The (110) surface of CuSnSb2 (I-42d) (10.9 Å film) was studied in HSE06, where its calculated bandgap energy equals 0.0 eV. V(Pt)⁰ in trigonal Sr₆RhPt intermetallic (P-31c) (supercell size: 32 atoms) was studied in r2SCAN, where its density of states N(E) averaged over approximately EF ± 0.4 eV equals 0.635 states/eV per atom.